DFT results

When the (010) surface of Ca5MoN5 (Pbcm) (ending in N over N and 2 Ca) is calculated with r2SCAN meta-GGA, the outer atoms move out from slab middle (N) is -0.17 Å.
When a (001)-oriented surface of příbramite (CuSbSe₂) (Pnma) (CuSe-terminated, with Se beneath) is calculated with r2SCAN+rVV10, the outer atoms move out from slab middle (Cu) is -0.93 Å and the outer atoms move out from slab middle (Se) is 0.07 Å.
We ran r2SCAN+rVV10 on the (001) surface of BaCuScTe3 (Cmcm) (ending in half a plane of BaCuTe over Te) and found that its outer atoms move out from slab middle (Cu) is -0.62 Å, its outer atoms move out from slab middle (Ba) is -0.48 Å and its outer atoms move out from slab middle (Te) is 0.27 Å.
We ran r2SCAN meta-GGA on the (11-20) surface of NaSr3SbO6 (R-3c) (ending in 2 Sr over 2 O) and found that its outer atoms move out from slab middle (Sr) is -0.21 Å.
When Hf₂CuSi₄(110) (Cmcm) (Hf-terminated, with Si, Si and Cu beneath) is calculated with r2SCAN meta-GGA, the outer atoms move out from slab middle (Hf) is -0.21 Å.
When the (010) surface of CuZrF6 (P-1) (ending in F over 2 F) is calculated with r2SCAN meta-GGA, the outer atoms move out from slab middle (F) is -0.04 Å.
We ran r2SCAN+U on Gd₄Mo₄O₁₁(010) (Pbam) (Gd-terminated, with Gd and 4 O beneath) and found that its outer atoms move out from slab middle (Gd) is -0.23 Å.
When KCa(NH₂)₃(001) (P2₁/c) (H-terminated, with NH (out of NH₃), 2 H (out of NH₃), N and K beneath) is calculated with r2SCAN meta-GGA, the outer atoms move out from slab middle (H) is 0.45 Å.
When the (101) surface of MgAl2SiN4 (I-42m) (ending in half a plane of Mg over N) is calculated with r2SCAN meta-GGA, the outer atoms move out from slab middle (Mg) is -0.26 Å.
When Ti₂PbC(101̄0) (P6₃/mmc) (terminated by Pb (out of Ti₂Pb), with 2 Ti (out of Ti₂Pb) and 2 C beneath) is calculated with r2SCAN meta-GGA, the outer atoms move out from slab middle (Pb) is 0.20 Å.
We ran r2SCAN meta-GGA on HfCoGe(101) (Pnma) (Ge-terminated, with 2 Hf beneath) and found that its outer atoms move out from slab middle (Ge) is 0.01 Å.
We ran r2SCAN meta-GGA on Ho₂ZnS₄(001) (Pnma) (Zn-terminated, with a half layer of S, S and 4 Ho beneath) and found that its outer atoms move out from slab middle (Zn) is -0.35 Å.
We ran r2SCAN meta-GGA on MgRh₆As₄(112̄0) (P6̄m2) (RhAs-terminated, with Rh beneath) and found that its outer atoms move out from slab middle (Rh) is -0.27 Å and its outer atoms move out from slab middle (As) is -0.02 Å.
We ran r2SCAN+U on the (103) surface of La2NiO4 (I4/mmm) (ending in half a plane of O over O and La) and found that its outer atoms move out from slab middle (O) is -0.03 Å.
We ran r2SCAN meta-GGA on the (110) surface of Y3Co2 (Pnnm) (ending in Y over Y) and found that its outer atoms move out from slab middle (Y) is -0.05 Å.
When HP-Bi₂O₃(101̄0) (O-terminated, with O and BiO beneath) is calculated with r2SCAN meta-GGA, the outer atoms move out from slab middle (O) is -0.34 Å.